r²SCAN+SOC predicts that Hf substituting for Zr in MgZr2 (space group C2/m) (1 in 24) has an electronic DOS in a window of about ±0.4 eV centered on the Fermi energy of 0.739 states/eV per atom.

GGA-PBEsol gives the (11-20) PtAgBi2 surface (space group P-3m1, trigonal) (8.9 Å film) a surface energy per unit area of 0.77 J/m2.

r²SCAN gives a (11-20) slab of Ba6Pd2Zn (about 8 Å thick (on the ordered crystal's own axes), with La for the outermost Ba) a work function φ of 2.32 eV.

GGA-PBEsol gives Ca3Sn2PbHg3O6Cl6 (space group Cm, monoclinic) a formation energy from the elements of -1.58 eV per atom.